1. C17H15NO4 [P-1]: r2SCAN+rVV10 formation energy per atom -0.2 eV per atom
2. Pm2TeS2 [P-3m1]: r2SCAN+rVV10 formation energy per atom -2.2 eV per atom
3. In2AlSe4 [I-42m]: r2SCAN+rVV10 formation energy per atom -0.7 eV per atom
4. Ag2Te3Se4 [C2/c]: r2SCAN+rVV10 formation energy per atom 0.0 eV per atom
5. Tl3ScPu2S6 [C2/m]: r2SCAN+rVV10 formation energy per atom -1.5 eV per atom
6. AuNbS3 [Cmcm]: r2SCAN formation energy per atom -0.7 eV per atom
7. Li4FeSbO6 [C2]: r2SCAN+U formation energy per atom -2.1 eV per atom
8. HfCoIrAl [F-43m]: r2SCAN formation energy per atom -0.9 eV per atom